Cu$_6$Sn$_5$ [C2/c], η′-phase structure, axes b < c < a, β = 98°, in shear on (110) along [1-10], other stresses relaxed
functional: GGA-PBEsol
remark: not checked against measurements; earlier instabilities weren't tested
engineering shear strain at the peak stress: 17.5 %

Co [P63/mmc], in shear on (0001) along [2-1-10], other stresses relaxed
functional: RPBE
remark: not checked against measurements; in PBEsol an instability sets in before the peak
engineering shear strain at the peak stress: 14 %

NaCl [Fm-3m], in shear on (110) along [1-10], other stresses relaxed
functional: r²SCAN
remark: not checked against measurements; in r2SCAN an instability sets in before the peak
engineering shear strain at the peak stress: 21 %

NiGe [Pnma], MnP-type structure, axes b < a < c, in shear on (010) along [100], other stresses relaxed
functional: GGA-PBEsol
remark: not checked against measurements
engineering shear strain at the peak stress: 16.7 %

NiAl [Pm-3m], in shear on (001) along [100], other stresses relaxed
functional: r²SCAN
remark: not checked against measurements; in r2SCAN an instability sets in before the peak
engineering shear strain at the peak stress: 22.3 %

Mo$_3$Al [Pm-3n], Cr3Si-type structure, in shear on (001) along [010], other stresses relaxed
functional: RPBE
remark: not checked against measurements
engineering shear strain at the peak stress: 31.5 %